{"formula": "a-HfO₂ slab with 6.7 surface OH per nm²", "case": "reaction O-H* + Y(MeCp)3 → O-Y(MeCp)2* + MeCpH (Y(MeCp)3 = tris(methylcyclopentadienyl)yttrium) at a full inhibitor layer of (dimethylamino)trimethylsilane (bound by SiMe3(NMe2) + H* → SiC3H9* + C2H7N; 2.5 per nm²), surface cell area 1.19 nm²", "xc": "rev-vdW-DF2//r2SCAN+rVV10", "remark": "not checked against measurements; a surface atom is drawn up, over an unknown barrier; an unconfirmed saddle; one patch of a glass that a learned potential made", "transition-state energy (relative to the separated reactants) [eV]": 1.77, "activation barrier (from the adsorbed state) [eV]": 2.52, "shift of the transition-state energy by the inhibitor (inhibited less uninhibited surface, each at its best site) [eV]": 2.59}
{"formula": "clean (100) surface of TiN", "case": "reaction TiBr4 → TiBr3* + Br* at a full inhibitor layer of butanethiol (bound by BuSH → C4H9S* + ½ H2; 5.6 per nm²), less one molecule per cell,, surface cell area 1.78 nm²", "xc": "r2SCAN+rVV10", "remark": "not checked against measurements; an unconfirmed saddle; the inhibitors move aside, over an unknown barrier; the reference layer relaxed to a lower form", "transition-state energy (relative to the separated reactants) [eV]": 0.40, "activation barrier (from the adsorbed state) [eV]": 0.89, "shift of the transition-state energy by the inhibitor (inhibited less uninhibited surface, each at its best site) [eV]": 3.77}
{"formula": "a-SiO₂ slab with 4.1 surface OH per nm²", "case": "reaction O-H* + ZrCp(NMe2)3 → O-Zr(C5H5)(NMe2)2* + HNMe2 (ZrCp(NMe2)3 = (cyclopentadienyl)tris(dimethylamido)zirconium) at a full inhibitor layer of (dimethylamino)trimethylsilane (bound by SiMe3(NMe2) + H* → SiC3H9* + C2H7N; 2.8 per nm²), less one molecule per cell,, lateral cell area 1.45 nm², under 10 Pa of gas", "xc": "transition-state theory on r2SCAN+rVV10", "remark": "not checked against measurements; an unconfirmed saddle; one patch of a glass that a learned potential made; the separated products may be too high; the slab has a lower form; with estimated vibrations", "log10 of the net rate per site in s⁻¹, ignoring competing reactions (150 °C)": 3.6, "log10 of the net rate per site in s⁻¹, ignoring competing reactions (250 °C)": 2.3, "log10 of the net rate per site in s⁻¹, ignoring competing reactions (350 °C)": 1.4}
{"formula": "clean tungsten (110) surface", "case": "reaction Mo(NMe2)4 → C8H23MoN4* + H* (by C-H scission; Mo(NMe2)4 = tetrakis(dimethylamido)molybdenum) at a full inhibitor layer of aniline (bound by aniline → C6H6N* + ½ H2; 2.7 per nm²), lateral cell area 1.48 nm², under 10 Pa of gas", "xc": "transition-state theory on r2SCAN+rVV10", "remark": "not checked against measurements; assumes that the H is carried off; the inhibitors move aside, over an unknown barrier; with estimated vibrations", "log10 of the net rate per site in s⁻¹, ignoring competing reactions (150 °C)": -8.2, "log10 of the net rate per site in s⁻¹, ignoring competing reactions (250 °C)": -7.8, "log10 of the net rate per site in s⁻¹, ignoring competing reactions (350 °C)": -7.5}
{"formula": "0.25 ML O(hcp)/Ru(0001) in the (2×2) phase", "case": "reaction Hf(OtBu)4 → Hf(OtBu)3* + OtBu* (Hf(OtBu)4 = tetrakis(tert-butoxo)hafnium), lateral cell area 1.76 nm², under 10 Pa of gas", "xc": "transition-state theory on optB88-vdW//r2SCAN+rVV10", "remark": "r2SCAN+rVV10 missed its lab check on sticking probabilities; the saddle covers only part of the step; the saddle may be that of another motion", "log10 of the reverse rate constant in s⁻¹ (250 °C)": 0.5}
{"formula": "bare Cu(110)", "case": "HfCl4 adsorbed on a full inhibitor layer of aniline (bound by aniline → C6H6N* + ½ H2; 3.7 per nm²), less one molecule per cell,, 1.08 nm² cell", "xc": "r2SCAN+rVV10", "shortest distance from the molecule's Cl to the surface's Cu [Å]": 2.28, "shortest distance from the molecule's Hf to an inhibitor's N [Å]": 2.17, "height of the precursor's Hf above the undisturbed layer's top heavy atom [Å]": -2.9, "net Bader charge of the adsorbed molecule [e]": -0.14}